hydroxylated hexagonal La<sub>2</sub>O<sub>3</sub>(0001) surface at a coverage of 10.0 OH nm⁻², N atom (bonded to 2 H and C, and to La of the surface; donating 2 H bonds to O) of intact adsorbed aniline, adsorbate coverage of 0.83 per nm² / r2SCAN+rVV10 (remark: one of several forms of this termination; the surface is metastable, as it has a lower form; a bond of the surface opens) / smallest bonded N–H distance 1.02 Å / N-H bond length (max) 1.03 Å / bonded N–C distance 1.38 Å / distance from adsorbate N to the bonded surface La atom 2.85 Å / H-to-acceptor separation in the shortest hydrogen bond donated to oxygen 1.85 Å / height above the topmost non-hydrogen atom of the adsorbate-free surface 0.9 Å
β-Si3N4(10-10) with 4.5 NH2 and 4.5 NH per nm², surface N atom (bonded to 2 H and Si, and to Si of the adsorbate; donating an H bond to N; level with the adsorbate-free surface's top heavy atom; one of 2 alike) beside intact adsorbed SiCl4, coverage 0.76 per nm² / r2SCAN+rVV10 / smallest bonded N–H distance 1.02 Å / N-H bond length (max) 1.03 Å / bonded N–Si distance 1.80 Å / surface–adsorbate N–Si bond length 1.93 Å / length of the hydrogen bond donated to nitrogen, measured between H and the acceptor 2.04 Å